Calculated properties

| compound | case | method | remark | shortest O–H bond length [Å] | max. O-H bond distance [Å] | shortest O–La bond length [Å] | max. O-La bond distance [Å] | min. donated HB length (H···O) [Å] |
|---|---|---|---|---|---|---|---|---|
| hydroxylated hexagonal La2O3(0001), with 10.0 OH per nm² | surface O atom (bonded to 2 H and 2 La; donating 2 H bonds to O; 0.3 Å above the adsorbate-free surface's top heavy atom) beside reacted HCl (split into Cl (on La) and H (on O)), coverage 0.83 per nm² | r2SCAN+rVV10 | one of several forms of this termination; the surface is metastable, as it has a lower form; other products may be lower | 0.98 | 1.02 | 2.60 | 3.05 | 1.55 |